First-principles data

Compound & System & Functional & Remark & Result \\
\hline
a-In–Ga–Zn–O with cation ratio In:Ga:Zn = 1:1:4 & Zn atom (bonded to 3 O; to 4 O without the defect; 2.42 Å from the defect) at interstitial H (charge -1; as a hydroxyl; nearest metals Zn at 2.4 Å, Zn at 2.6 Å, Zn at 2.6 Å, Ga at 2.7 Å and In at 2.7 Å) & r2SCAN meta-GGA & not checked against measurements; a learned potential made the glass; the structure isn't a minimum in HSE06; it may ionize in a larger cell; metals trap two of the electrons, and in HSE06 such forms are almost never as stable as charge +1; without the cell's charged background, about 0.2 eV higher per unit of positive charge; with the core hole its sign may differ & initial-state Zn 1s binding-energy shift (relative to its element's mean in the defect-free film) 0.69 eV; initial-state Zn 1s binding-energy shift (relative to the same atom without the defect) 1.06 eV \\
amorphous InGaZnO$_4$ quenched at 270 K/ps & Zn atom (bonded to 4 O at 1.87 to 2.03 Å), sample 1, generated by quenching, no defect introduced & HSE06 on r2SCAN geometries & such values missed their lab check; a learned potential made the glass & quadrupole coupling C_Q of ⁶⁷Zn 22.4 MHz \\